Crystal; Space group; System; Theory; Remark; Result
bixbyite indium(III) oxide; -; (Mg(In)–Ga(In)) defect complex, charge 0, spin 1/2, on the In site with 6 O at a mean 2.18 Å and the In site with 6 O at a mean 2.19 Å, about C1 symmetry, nucleus: In with 5 O at 2.11 to 2.20 Å, 2.57 Å from the atom with the most spin; DFT-HSE06; "a lower, rearranged state exists; the isotropic part lacks core polarization"; "¹¹⁵In hyperfine A-tensor eigenvalue with the smallest absolute value -194 MHz; intermediate-magnitude principal value of the ¹¹⁵In hyperfine tensor -198 MHz; largest-magnitude principal value of the ¹¹⁵In hyperfine tensor -199 MHz"
gaseous Nb(CH3CH2O)F4; -; -; ωB97X-D3(BJ); -; dipole moment μ 3.99 D
the reaction CH3OH* → CH3* + OH* on Ru(0001) precovered with 1.9 (MeCp) per nm²; -; 1.59 nm² cell; optB88-vdW//rev-vdW-DF2; not checked against measurements; ΔEr (each adsorbed species calculated separately) -0.87 eV
wurtzite GaN; P63mc; Al on Ga's site next to Li on Ga's site, net spin 3 μB at charge +1 and 2 μB at charge 0; HISS; "the same atoms are lower as another defect; the spin is unsure; such values missed their lab check"; "vertical PL energy, conduction band electron captured by the defect at q = +1 2.81 eV; vertical absorption energy for exciting a valence band electron to the defect at charge +1 1.24 eV"
the reaction Rh(hfac)(CO)2* + H* → Rh(CO)2* + Hhfac* on Rh(100); -; Hhfac: hexafluoroacetylacetone (enol), hfac: hexafluoroacetylacetonate; optB88-vdW//rev-vdW-DF2; the same calculation in rev-vdW-DF2 missed its lab check; Ea relative to separately adsorbed reactants 1.53 eV
ordered GeSe₀.₂₅S₀.₇₅; P1̄, #2; point defect Ruᵢ, chemically ordered alloy; DFT-HSE06; "a lower state may be missing; less sure for a partly filled d or f shell; a charge may not be stable; this method missed its lab check"; "E(+2/+1) - E_VBM 0.70 eV; E_CBM - E(+2/+1) 0.93 eV; E(+1/0) - E_VBM 0.86 eV; E_CBM - E(+1/0) 0.78 eV; E(0/-1) - E_VBM 0.94 eV; E_CBM - E(0/-1) 0.70 eV"
short-circuited Ru/wz-Al₀.₆₇Sc₀.₃₃N/Ru heterostructure with all layers (0001)-oriented; -; 8 cation planes thick, ordered alloy with zigzag chains of the rarer cation, hcp Ru strained to fit the film, abrupt single-domain model, with 1 N added for each outermost cation at its top interface; LDA on r2SCAN+rVV10 geometries; not checked against measurements; "ΦBn(P↑) − ΦBn(P↓), averaged over both interfaces -0.22 eV; [E(P↑) − E(P↓)]/A -2.58 J m-2"
reaction Al(CH3CH(CH2)CH3)(dmap)* → Al(CH3CH(CH2)CH3)* + dmap* on Al-terminated NiAl(100); -; dmap: 1-dimethylamino-2-propoxide; harmonic transition-state theory on rev-vdW-DF2; "this method missed its lab check on barriers; DFT didn't follow the whole path"; "base-10 logarithm of the forward reaction rate constant in s⁻¹ at 200 °C 4.9; base-10 logarithm of the forward reaction rate constant in s⁻¹ at 300 °C 6.3; base-10 logarithm of the forward reaction rate constant in s⁻¹ at 400 °C 7.3; log10(k_rev/s⁻¹) at 300 °C, per site at unit coverages 3.4"
amorphous In-Ga-Zn oxide (In:Ga:Zn = 4:1:1); -; "O atom (bonded to 3 In; 2.15 Å from the defect) at interstitial H (charge -1; as a hydroxyl; nearest metals In at 2.6 Å, In at 2.7 Å, In at 2.8 Å, Zn at 3.2 Å and In at 3.2 Å)"; DFT-r2SCAN; "not checked against measurements; a learned potential made the glass; it may ionize in a larger cell; metals trap two of the electrons, and in HSE06 such forms are almost never as stable as charge +1; without the cell's charged background, about 0.2 eV higher per unit of positive charge; with the core hole its sign may differ"; "initial-state contribution to the O 1s binding energy shift from the average over O atoms in the defect-free film -0.73 eV; initial-state chemical shift of the O 1s XPS binding energy from the same atom's defect-free value 0.00 eV"
the reaction Al(CH3)3* + CuI* → Al(CH3)3I* + Cu* on Al/Cu-terminated η2-CuAl(001) (axes b < c < a); -; -; harmonic transition-state theory on rev-vdW-DF2; "this method missed its lab check on barriers; further bonds break past the saddle"; "log10 of the forward reaction rate per site in s⁻¹ at unit coverages and 200 °C -0.6; log10 of the forward reaction rate per site in s⁻¹ at unit coverages and 300 °C 1.5; log10 of the forward reaction rate per site in s⁻¹ at unit coverages and 400 °C 2.9; log10(k_rev/s⁻¹) at 300 °C, per site at unit coverages 7.6"
reconstructed amorphous Si₃N₄ with NH₂ and NH, plus 3.4 HF per nm²; -; recoil ejection of Si from the surface, kick along the outward normal to the Si atom and not to its ligands, which has 3 Si-N and 1 Si-F bonds to the surface or its ligands and lies 2.02 Å below the highest atom, 1.16 nm² cell at 0 K; r2SCAN molecular dynamics; "not checked against measurements; a learned potential made the glass"; outward translational energy of desorbed SiF (estimated, 19 eV recoil) 0.96 eV
the reaction CHOH* → HCO* + H* on Al/Cu-terminated θ-CuAl2(101); -; -; harmonic transition-state theory on r2SCAN+rVV10//rev-vdW-DF2; "the same calculation in rev-vdW-DF2 missed its lab check on barriers; the surface itself rearranges"; log10(k_rev/s⁻¹) at 300 °C, per site at unit coverages -0.8
Ta(HI)(NH)I4 adsorbed on N-terminated ε-TaN(10-11); -; -; r2SCAN+rVV10//rev-vdW-DF2; "the same calculation in rev-vdW-DF2 missed its lab check; some starts fell apart, so it may be short-lived"; ΔEf [Ta(s), HI(g), NH₃(g), H₂(g) reference] -7.82 eV
amorphous In-Ga-Zn oxide (In:Ga:Zn = 3:2:1); -; "O atom (bonded to 3 In and 1 Ga; 2.84 Å from the defect) at an O vacancy holding two H (charge +2; as one H on metal and a hydroxyl; the missing O was bonded to 3 In and 1 Ga; nearest metals In at 2.1 Å, In at 2.2 Å, Ga at 2.4 Å, In at 2.4 Å and Ga at 3.7 Å)"; HSE06 on r2SCAN geometries; "such values missed their lab check; a learned potential made the glass"; ¹⁷O QCC (C_Q) -1.55 MHz
splitting of adsorbed SiH₂I₂ into adsorbed SiHI₂ and one hydrogen adatom on Si-terminated NbSi₂(101̄2) with silicon predeposited at an areal density of 13.7 atoms/nm²; -; supercell area of 1.53 nm²; rev-vdW-DF2; "this method missed its lab check on clean surfaces' barriers; the layer has a lower arrangement that the search missed"; "activation energy (Ea) relative to the adsorbed reactant state 0.51 eV; activation energy of the reverse reaction from the separately adsorbed products 1.44 eV; TS energy vs. gas-phase reactant -0.15 eV"
protonolysis reaction In(CH₃O)(CH₃)₂(g) + CH₃OH(g) → In(CH₃O)₂(CH₃)(g) + CH₄(g); -; -; ωB97M-V//ωB97X-D3(BJ); -; "ΔH_rxn at 298 K -45.2 kJ mol⁻¹; ΔG_rxn (100 °C, 1 bar) -34.1 kJ mol⁻¹; ΔG_rxn (200 °C, 1 bar) -30.7 kJ mol⁻¹; ΔG_rxn (300 °C, 1 bar) -27.3 kJ mol⁻¹; ΔG_rxn (400 °C, 1 bar) -23.7 kJ mol⁻¹"
N₂O* → N₂* + O* on Mo(110) already carrying 1.8 × 10¹⁴ CH₂CHCHCH₂/cm²; -; supercell area of 1.12 nm²; RPBE//rev-vdW-DF2; "the layer rearranges into a higher form than its reference, and a lower one may exist; an adsorbed state may be short-lived; it may split as it lands; the layer has a lower arrangement that the search missed; no saddle, as the path falls straight to the products; the top lies below the separated reactants or products"; E_max(proposed path) − E(adsorbed reactant) -0.01 eV
a-Ga-Zn-O (cation ratio Ga:Zn = 1:1); -; "O atom (bonded to 2 Ga and 1 Zn; 2.83 Å from the defect) at an O vacancy holding two H (charge +2; as one H on metal and a hydroxyl; the missing O was bonded to 2 Ga and 1 Zn; nearest metals Zn at 1.7 Å, Ga at 1.8 Å, Ga at 3.0 Å, Ga at 3.1 Å and Ga at 3.6 Å)"; LAK on r2SCAN geometries; "such values missed their lab check; a learned potential made the glass; includes a lasting rearrangement of the glass"; ¹⁷O QCC (C_Q) 4.50 MHz
germanium dangling bond with two Si back-bonds and one Ge back-bond near the SiO₂/Si₀.₇₅Ge₀.₂₅(001) interface, Si₀.₇₅Ge₀.₂₅ relaxed; -; 0.9 Å into the Si0.75Ge0.25 from interface 1, total charge +1, reaction: Ge-H → bare Ge + H in a nearby bond; HISS; "one path at one site in one model; the products have a lower arrangement; the same calculation in HSE06 missed its lab check"; reverse barrier 0.43 eV
the reaction Al(CH3)3Cl* → Al(CH3)2Cl* + CH3* on Al-terminated D023-ZrAl3(110); -; -; harmonic transition-state theory on RPBE//rev-vdW-DF2; -; "base-10 logarithm of the forward reaction rate constant in s⁻¹ at 200 °C 8.2; base-10 logarithm of the forward reaction rate constant in s⁻¹ at 300 °C 9.0; base-10 logarithm of the forward reaction rate constant in s⁻¹ at 400 °C 9.6; log10(k_rev/s⁻¹) at 300 °C, per site at unit coverages 5.3"
the reaction CHCHCCC* → C2H2* + CCC* on Co/Si-terminated CoSi2(110); -; -; harmonic transition-state theory on RPBE//rev-vdW-DF2; a much lower path may exist; "base-10 logarithm of the forward reaction rate constant in s⁻¹ at 200 °C -7.4; base-10 logarithm of the forward reaction rate constant in s⁻¹ at 300 °C -3.7; base-10 logarithm of the forward reaction rate constant in s⁻¹ at 400 °C -1.2; log10(k_rev/s⁻¹) at 300 °C, per site at unit coverages 5.3"
short-circuited capacitor of monoclinic P21/c Hf₀.₅Zr₀.₅O₂ (001) between O-terminated RuO₂(100) electrodes; -; 8 cation planes thick, ordered alloy, clamped to the polar phase's lattice, twofold axis a along the polar phase's long axis, rutile RuO2 strained to fit the film, abrupt single-domain model; RPBE on r2SCAN+rVV10 geometries; "not checked against measurements; an energy is sensitive to spin; the reference film became distorted at an interface"; "E − E_polar for the same capacitor stack -39 meV per formula unit; ΔE_interfaces+field relative to the polar capacitor 0.34 J m-2"
clean TiN(100) surface; -; "C atom (in C4H10N; bonded to 2 H, N and C; one of 2 alike) of the adsorbed product of the step SiH2(NEt2)2 → SiH2(NEt2)* + NEt2*, surface concentration Γ = 0.86 nm⁻²"; PBEsol ΔSCF on r2SCAN+rVV10 geometries; "not checked against measurements; the program warned about the relaxation's electronic state; the product may have lower forms; the hole is probably overscreened in this small cell"; core-level C 1s binding-energy shift (relative to C bonded to 2 H, N and C in gaseous SiH2(NEt2)2, after adding the adsorbate-free surface's work function) -2.10 eV
wurtzite ZnS with Mg on 50% of the cation sites; -; stress-free, one quasi-random Zn24Mg24S48 cell, lowest unconstrained path found for polarization reversal in 48 formula units; DFT (LDA); not checked against measurements; ferroelectric switching energy barrier 67.9 meV per formula unit